DFT results

Ba3SrI8 (I4/mmm); diffusion Monte Carlo on cohesion (with LDA's fixed nodes); DMC cohesive energy 3.59 eV per atom
chalcopyrite CdSnP2 (I-42d), (116) surface; DFT (r2SCAN); surface energy 0.74 J/m2